Simulation summary

We ran transition-state theory on HSE06-D3(BJ)//r2SCAN+rVV10 on the reaction O-H* + MoF6 → O-MoF5* + HF on aminated m-HfO2(001) (3.8 μ-NH2 and 3.8 μ-OH per nm²) (1.06 nm² supercell, gas pressure 10 Pa) (remark: r2SCAN+rVV10 missed its lab check on sticking probabilities; a lower path may exist; includes a surface proton's move; the slab has a lower form) and found that its log10 of the site-normalized net reaction rate in s⁻¹ at 150 °C, with competing channels neglected is 3.4, its log10 of the site-normalized net reaction rate in s⁻¹ at 250 °C, with competing channels neglected is 3.5, its log10 of the site-normalized net reaction rate in s⁻¹ at 350 °C, with competing channels neglected is 2.9 and its log10 of the site-normalized net reaction rate in s⁻¹ at 450 °C, with competing channels neglected is 2.5.